| crystal | symmetry | functional | bulk elastic modulus [GPa] | measured |
|---|---|---|---|---|
| zinc-blende GaSb | F-43m | r2SCAN | 54 | bulk modulus = 57 GPa (zincblende) |
| LuPd4P2 | P42/mnm | PBEsol | 168 | - |
| hexagonal LiRu3Si2 | P6/mmm | PET-OMat-S (machine-learned potential) | 155 | - |
| Ge13C3 | Cm | PET-OMat-S (machine-learned potential) | 73 | - |
| tetragonal YGa2AlN4 | P-42m | PBEsol | 163 | - |
| C | Fd-3m | GFN1-xTB (tight binding) | 530 | bulk modulus = 442 GPa (cubic, 298 K) |
| monoclinic Ti3PtSi4 | Pm | PET-OMat-S (machine-learned potential) | 140 | - |
| rock-salt InAs | Fm-3m | MACE-MPA-0 (machine-learned potential) | 63 | bulk modulus = 40.6 GPa (rock-salt, high-pressure phase, extrapolated to zero pressure, EDXD) |
| Hg3Zn3S5Se | P3m1 | MACE-MPA-0+D3(BJ) (machine-learned potential) | 61 | - |
| rhombohedral InGaS3 | R32 | MACE-MPA-0 (machine-learned potential) | 80 | - |
| rhombohedral Cd4SSeTe2 | R3m | PET-OMat-S+D3(BJ) (machine-learned potential) | 45 | - |
| trigonal YGaN2 | P3m1 | PET-MAD-S 1.6 (machine-learned potential) | 129 | - |